{"compound": "cubic AlSb", "system": "V_Sb (q = 0) defect, 32-atom cell", "method": "DFT-PBEsol", "remark": "doubtful", "net spin moment of the cell [μB]": 0.333, "largest spin moment on one atom [μB]": 0.049}
{"compound": "ordered Ga₀.₂Al₀.₈As", "space_group": "I4̄", "method": "DFT-PBEsol", "remark": "without LO-TO splitting", "top optical phonon [cm-1]": 354}
{"compound": "PdNiSi₂", "space_group": "Pmn2₁", "system": "(100) slab, 5.1 Å film", "method": "DFT-PBE", "density of states within about 0.2 eV of the Fermi level [states/eV per atom]": 0.375}
{"compound": "ordered Hf₀.₅Ti₀.₅O₂", "space_group": "C2/m", "system": "(100) slab, 18.1 Å film", "method": "DFT-PBEsol", "surface energy [J/m2]": 1.0}